First-principles data

| crystal | space group | case | method | result |
|---|---|---|---|---|
| Nb7Mo | P4/mmm | +1.5% biaxial strain in the (110) plane | r2SCAN | lattice constant a 3.263 Å; lattice constant c 13.37 Å; density 8.710 g/cm³; mean distance to the nearest neighbour 2.797 Å; shortest distance from Nb to its first shell of neighbours 2.766 Å; longest distance from Nb to its first shell of neighbours 3.402 Å |
| ordered CoSi$_{0.5}$Ge$_{0.5}$ | #8 | under uniaxial strain of -0.8% in the [001] direction | r2SCAN | lattice constant a 11.21 Å; lattice constant b 3.686 Å; lattice constant c 4.792 Å; density 7.458 g/cm³; mean distance to the nearest neighbour 2.335 Å; shortest distance from Si to its first shell of neighbours 2.315 Å |